At the r²SCAN level, a Zn atom (bonded to 4 O; 3.45 Å from the defect) at interstitial H (charge -1; as a hydroxyl; nearest metals Ga at 2.6 Å, Zn at 2.6 Å, Zn at 2.7 Å, In at 3.0 Å and Ga at 3.2 Å) in amorphous InGaZnO4 (remark: such values missed their lab check; a learned potential made the glass; it may ionize in a larger cell; metals trap two of the electrons, and in HSE06 such forms are almost never as stable as charge +1; includes a lasting rearrangement of the glass) shows a quadrupole coupling C_Q of ⁶⁷Zn of 19.9 MHz and a field-gradient asymmetry η of 0.44.